Cd2 Hg3 Te6 Zn1 [Cm, no. 8] / WC (remark: doubtful: the gap is so narrow that the bands may be inverted) / electron band mass: 0.02 m₀
Hg4 S2 Se1 Te3 Zn2 [Pm, no. 6] / PBEsol / ρ: 7.178 g/cm³ / ⟨dNN⟩: 2.546 Å / unit cell dimension a: 7.408 Å / cell parameter along the b axis: 4.306 Å / c: 10.58 Å / angle between the a and c axes of the conventional cell: 90.32 degrees
rutile GeO2(100) slab, 11.2 Å slab / PBE+D3(BJ) / ionization potential (IP): 8.3 eV
B2 CoFe [Pm-3m, no. 221], neutral cobalt monovacancy (V_Co), 32-site supercell / PBE (remark: doubtful) / electronic DOS in a window of about ±0.4 eV centered on the Fermi energy: 0.602 states/eV per atom / DOS spin polarization near EF: -50.64 %